Simulation summary

With harmonic transition-state theory on rev-vdW-DF2, we obtain for the elementary step CpZrCl3* + Al(CH₃)₂* → CpZrCl2* + Al(CH₃)₂Cl* on ZrAl₃(110) (D0_23, Al-terminated) (remark: this method missed its lab check on barriers; the barrier may be too low, as DFT didn't follow the whole path) a base-10 logarithm of the per-site forward rate constant in s⁻¹ at 200 °C and unit coverages of 10.2, a base-10 logarithm of the per-site forward rate constant in s⁻¹ at 300 °C and unit coverages of 10.5, a base-10 logarithm of the per-site forward rate constant in s⁻¹ at 400 °C and unit coverages of 10.7 and a log₁₀(k_−1/s⁻¹), reverse step, per site with θ = 1 for each reacting adsorbate, T = 300 °C of 6.1.

Calculations on Ti on Si's site at the 90° Shockley partial in Si (Fd-3m) (Burgers vector 1/6⟨112⟩, line along ⟨110⟩, glide plane (111), core structure: glide set, with the single-period reconstruction, one defect per 15.4 Å of line) with r2SCAN yield a shortest interatomic distance to Ti at the core in charge state 0 of 2.48 Å, a net atomic charge of Ti at the dislocation core from Löwdin population analysis, charge state 0 of 0.77 e, a distance r from the core center, most stable site, charge state 0 of 0.9 Å and a percentage excess in Voronoi volume, in the pristine core, at its preferred site in charge state 0 of -1.2 %.

With PBEsol on r2SCAN geometries, we obtain for a recoiling P atom in GaP (F-43m) (bonded to 4 Ga, 144-atom cell at 0 K, kicked along [0.32 -0.48 1], 26° from pointing at a bonded neighbour, on a line that passes 1.0 Å from the Ga atom 2.1 Å ahead, one trajectory after a recoil of 39.1 eV) (remark: not checked against measurements) an E_stored (relaxed defect configuration) of 4.58 eV.

Calculations on the reaction O-InEt2* + H2O → O-InEt(OH)* + C2H6 (co-reactant's ligand exchange; following O-H* + InEt3 → O-InEt2* + C2H6; the grafted In is bonded to one O and one OH of the surface) on hydroxylated wurtzite ZnO(0001), with 5.6 bridging OH per nm² (1.08 nm² cell) with r2SCAN+rVV10 (remark: the polar slab has an unscreened field; the saddle covers only a later part of the step) yield a ΔZPE‡ (transition state minus adsorbed state) of -0.13 eV and a ΔE_ZPE of the TS with respect to the separated reactants of 0.01 eV.

Calculations on the V_O + 2H defect close to the orthorhombic Hf₀.₅Zr₀.₅O₂(100)/amorphous SiO₂ interface (in o-Hf₀.₅Zr₀.₅O₂, 0.3 Å away from interface 1) with HISS (remark: one site in one model; its depth differs with its charge; the same calculation in HSE06 missed its lab check) yield a (+2/0) charge transition level above the VBM of orthorhombic Hf₀.₅Zr₀.₅O₂ of 4.50 eV.

Calculations on CuBe(110) (Pm3̄m) (Be atom 1.83 Å beneath the outermost atom of a relaxed 1×1 slab, Cu–Be-terminated on both sides, thickness 17.0 Å, interlayer spacing 1.89 Å at the cleavage plane) with r2SCAN yield an outward displacement from the ideal bulk position of 0.03 Å, a lateral atomic relaxation from the bulk-truncated position of 0.00 Å, a q_Bader of 1.43 e and a d_min(Be-Cu) of 2.263 Å.

Calculations on an In atom (bonded to 6 O; 2.21 Å from the defect) at an O vacancy (charge +2; the missing O was bonded to 1 In, 2 Ga and 1 Zn; nearest metals In at 2.2 Å, Ga at 2.3 Å, Ga at 2.3 Å, Zn at 2.4 Å and Ga at 3.2 Å) in amorphous indium gallium zinc oxide with an atomic ratio of In:Ga:Zn = 1:2:1 with LAK on r2SCAN geometries (remark: such values missed their lab check, which had only other elements; a learned potential made the glass; includes a lasting rearrangement of the glass) yield a ¹¹⁵In C_Q of 159 MHz.

Calculations on C on Al's site next to Ca on Al's site in α-Al2O3 (R-3c) (charge -1, spin 1/2, about C1 symmetry, nucleus: Ca with 6 O at 2.06 to 2.37 Å, part of the defect, 3.18 Å from the atom with the most spin) with HSE06 (remark: the isotropic part lacks core polarization) yield an a_iso for calcium-43 of -1.70 MHz and an anisotropic ⁴³Ca hyperfine constant b (A∥ = a + 2b) of -0.37 MHz.